Calculations on a C atom (in C6H15O3Ti; bonded to 3 H and C; one of 4 alike) of the adsorbed product of the step O-Ti(OiPr)3* + H2O → O-Ti(OH)(OiPr)2* + iPrOH (earlier: Ti(OiPr)4 binds at O-H and loses OiPr as iPrOH) on hydroxylated (-111) face of monoclinic-phase HfO2 bearing 2.3 terminal and 2.3 bridging OH groups per square nanometer (coverage 0.76 per nm²) with PBEsol ΔSCF on r2SCAN+rVV10 geometries (remark: its lab check passed, but had no case like this; the product may have lower forms) yield a C 1s binding energy (referenced to the vacuum level of the adsorbate-free surface, calibrated to one measured line) of 289.74 eV.

With PBEsol ΔSCF on r2SCAN+rVV10 geometries, we obtain for a C atom (in C3H6O2; bonded to 2 H and 2 C) of reacted EtCOOH (turned into C4H9O2 (with CH3 from the slab, on Si)) on a-SiO2 with 2.1 OSiMe3/nm² and 2.1 OH/nm² (coverage 0.69 per nm²) (remark: its lab check passed, but had no case like this; one small patch, and a learned potential made the glass; the surface is metastable, as it has a lower form; other products may be lower) a C 1s binding energy (referenced to the vacuum level of the adsorbate-free surface, calibrated to one measured line) of 289.59 eV.